[DD-PBE0] interstitial H in amorphous In-Zn oxide (In:Zn = 5:1), 174-atom sample no. 1, Fermi level at the conduction band minimum, against ½H2 (remark: a learned potential made the glass; not checked against measurements; includes a lasting rearrangement of the glass): formation energy at the most stable site (charge -1, as a hydroxyl beside two trapped electrons) = -0.16 eV
[DD-PBE0] an O vacancy in amorphous Ga-Zn oxide (Ga:Zn = 1:5), 150-atom sample no. 1, Fermi level at the conduction band minimum, against ½O2 (remark: a learned potential made the glass; not checked against measurements): formation energy at the most stable site (charge 0) = 3.12 eV
[HSE06 (relaxed in HSE06)] interstitial hydrogen in amorphous indium gallium oxide (In:Ga = 3:1), 180-atom sample no. 6, Fermi level at the conduction band minimum, against ½H2 (remark: a learned potential made the glass; not checked against measurements; includes a lasting rearrangement of the glass): formation energy at the most stable site (charge -1, as a hydroxyl beside two trapped electrons) = 0.32 eV
[DD-PBE0] an O vacancy in amorphous InGaZnO4 (cooled at 270 K/ps), 168-atom sample no. 7, Fermi level at the conduction band minimum, against ½O2 (remark: a learned potential made the glass; not checked against measurements; corrected for the glass's own relaxation): formation energy at the most stable site (charge +2) = 2.79 eV
[HSE06 (relaxed in HSE06)] an O vacancy in amorphous In-Ga-Zn oxide (In:Ga:Zn = 1:4:1), 174-atom sample no. 2, Fermi level at the conduction band minimum, against ½O2 (remark: a learned potential made the glass; not checked against measurements): formation energy at the most stable site (charge +2) = 3.05 eV, formation energy at the most stable site (charge 0) = 2.68 eV
[DFT (r2SCAN)] hydrogen interstitial (H_i) in a-In-Ga-Zn-O with In:Ga:Zn = 5:1:3, 168-atom sample no. 1, Fermi level at the conduction band minimum, against ½H2 (remark: a learned potential made the glass; not checked against measurements): formation energy at the most stable site (charge +1) = -1.47 eV, formation energy at the most stable site (charge -1, counting only the hydride at -1) = 0.57 eV, formation energy at the most stable site (charge -1, as a hydroxyl beside two trapped electrons) = 0.71 eV
[hybrid DFT (HSE06)] interstitial H in amorphous In-Zn oxide (In:Zn = 1:1), 162-atom sample no. 6, Fermi level at the conduction band minimum, against ½H2 (remark: a learned potential made the glass; not checked against measurements; the trap may ionise in a larger cell): formation energy at the most stable site (charge -1, as a hydroxyl beside two trapped electrons) = 0.04 eV
[DFT (r2SCAN)] hydrogen interstitial (H_i) in a-In-Ga-Zn-O with In:Ga:Zn = 2:3:1, 174-atom sample no. 6, Fermi level at the conduction band minimum, against ½H2 (remark: a learned potential made the glass; not checked against measurements; includes a lasting rearrangement of the glass): formation energy at the most stable site (charge -1, as a hydroxyl beside two trapped electrons) = -0.28 eV
[hybrid DFT (HSE06)] an O vacancy in amorphous Ga-Zn oxide (Ga:Zn = 5:1), 174-atom sample no. 4, Fermi level at the conduction band minimum, against ½O2 (remark: a learned potential made the glass; not checked against measurements): formation energy at the most stable site (charge +2) = 3.95 eV, formation energy at the most stable site (charge 0) = 2.55 eV
[HSE06 (relaxed in HSE06)] V_O in amorphous In-Ga-Zn-O (In:Ga:Zn = 1:1:4 at. ratio), 156-atom sample no. 2, Fermi level at the conduction band minimum, against ½O2 (remark: a learned potential made the glass; not checked against measurements; corrected for the glass's own relaxation): formation energy at the most stable site (charge +2) = 2.00 eV
[hybrid DFT (HSE06)] interstitial hydrogen in amorphous gallium zinc oxide (Ga:Zn = 2:1), 168-atom sample no. 3, Fermi level at the conduction band minimum, against ½H2 (remark: a learned potential made the glass; not checked against measurements): formation energy at the most stable site (charge +1) = -0.50 eV, formation energy at the most stable site (charge -1, counting only the hydride at -1) = 0.29 eV
[hybrid DFT (HSE06)] hydrogen interstitial (H_i) in a-In-Ga-Zn-O with In:Ga:Zn = 4:1:1, 174-atom sample no. 3, Fermi level at the conduction band minimum, against ½H2 (remark: a learned potential made the glass; not checked against measurements): formation energy at the most stable site (charge +1) = -1.17 eV, formation energy at the most stable site (charge -1, counting only the hydride at -1) = 0.63 eV, formation energy at the most stable site (charge -1, as a hydroxyl beside two trapped electrons) = 0.31 eV
[hybrid DFT (HSE06)] missing oxygen atom in amorphous Ga-Zn oxide with an Ga-to-Zn atomic ratio of 1:1, 162-atom sample no. 1, Fermi level at the conduction band minimum, against ½O2 (remark: a learned potential made the glass; not checked against measurements): formation energy at the most stable site (charge +2) = 2.98 eV, formation energy at the most stable site (charge 0) = 2.92 eV
[HISS] hydrogen interstitial (H_i) in a-In-Ga-Zn-O with In:Ga:Zn = 3:1:1, 168-atom sample no. 2, Fermi level at the conduction band minimum, against ½H2 (remark: a learned potential made the glass; not checked against measurements; the trap may ionise in a larger cell): formation energy at the most stable site (charge -1, as a hydroxyl beside two trapped electrons) = 0.48 eV
[DD-PBE0] hydrogen interstitial (H_i) in a-In-Ga-Zn-O with In:Ga:Zn = 1:3:6, 154-atom sample no. 7, Fermi level at the conduction band minimum, against ½H2 (remark: a learned potential made the glass; not checked against measurements): formation energy at the most stable site (charge +1) = -0.12 eV, formation energy at the most stable site (charge -1, counting only the hydride at -1) = -0.34 eV
[HSE06 (relaxed in HSE06)] hydrogen interstitial (H_i) in a-In-Ga-Zn-O with In:Ga:Zn = 2:1:1, 171-atom sample no. 1, Fermi level at the conduction band minimum, against ½H2 (remark: a learned potential made the glass; not checked against measurements; includes a lasting rearrangement of the glass): formation energy at the most stable site (charge -1, as a hydroxyl beside two trapped electrons) = 0.02 eV